Simulation summary

## initially clean Al(111) with 4.8 F atoms added per nm², recoil ejection of AlF from the surface, outward-normal kick to the whole AlF group incl. shared ligands, 8 Al-Al and 1 F-Al bonds to the surface, Al 4.36 Å below the highest atom, 0.83 nm² cell, 0 K, single trajectory at 5.486 eV recoil
r2SCAN molecular dynamics results
E_k of AlF normal to the surface (t = 12.57 fs): 4.52 eV
E_k of AlF normal to the surface (t = 25 fs): 3.03 eV
E_k of AlF normal to the surface (t = 38.59 fs): 1.80 eV
E_k of AlF normal to the surface (t = 59.81 fs): 1.06 eV
E_k of AlF normal to the surface (t = 88.81 fs): 0.61 eV
E_k of AlF normal to the surface (t = 118.23 fs): 0.55 eV